Calculated properties

Formula, Case, Theory, Remark, Nuclear quadrupole coupling constant C_Q of ¹⁷O [MHz], η_Q
amorphous InGaZnO4 with a low mass density of 4.75 g cm⁻³, "O atom (bonded to 2 Ga and 1 Zn at 1.82 to 2.00 Å), undefected host, quenched structure no. 7", r2SCAN, "such values missed their lab check; a learned potential made the glass; the sign means little, as η is near 1", -4.40, 0.92